DFT results

Within r2SCAN with spin–orbit coupling, BaAuScTe2Se (Cmcm) is found to have a spin splitting ΔE<sub>VB</sub> of 0.00 meV, a coefficient α of the SOC-induced valence-band spin splitting of 0.00 eV Å, a conduction-band spin splitting of 0.00 meV and a coefficient α of the linear-in-k spin splitting in the conduction band of 0.00 eV Å.
Within r2SCAN with spin–orbit coupling, SrY<sub>2</sub>TiN<sub>4</sub> (Cmcm, #63) is found to have a spin splitting ΔE<sub>VB</sub> of 0.00 meV, a coefficient α of the SOC-induced valence-band spin splitting of 0.00 eV Å, a conduction-band spin splitting of 0.00 meV and a coefficient α of the linear-in-k spin splitting in the conduction band of 0.00 eV Å.
ZnWO<sub>3</sub>F<sub>2</sub> (Cmcm, #63) was studied in r2SCAN with spin–orbit coupling, where its spin splitting ΔE<sub>VB</sub> equals 0.00 meV, its coefficient α of the SOC-induced valence-band spin splitting equals 0.00 eV Å, its conduction-band spin splitting equals 0.00 meV and its coefficient α of the linear-in-k spin splitting in the conduction band equals 0.00 eV Å.
MgScON (P4/mmm, #123) was studied in r2SCAN with spin–orbit coupling, where its spin splitting ΔE<sub>VB</sub> equals 0.00 meV, its coefficient α of the SOC-induced valence-band spin splitting equals 0.00 eV Å, its conduction-band spin splitting equals 0.00 meV and its coefficient α of the linear-in-k spin splitting in the conduction band equals 0.00 eV Å.